Simulation summary

r²SCAN+rVV10 run on otherwise hydrogen-covered silicon (110) face, band of the Si-H stretch of SiH bonded to Ge and two Si (one mode per cell) at the reacting site before the step Si2H6(g) → Si2H5* + H* (at two bonded surface atoms (bare Ge and bare Ge)), computational cell 1.3 nm² in area finished: ν̃_harm = 2129 cm-1, Morse-corrected vibrational frequency = 2048 cm-1, harmonic vibrational frequency upon H-to-D isotopic substitution = 1531 cm-1